DFT results

crystal; theory; heat of formation [eV atom⁻¹]
tetragonal Nb₅Ge₃; PET-OMAD-S (machine-learned potential); -0.5